DFT results

Within DFT-PBEsol, BaSrZr₂O₆ (No. 123) ([100] axis strained uniaxially by +0.8%) is found to have a volume per atom of 14.4 Å³/atom.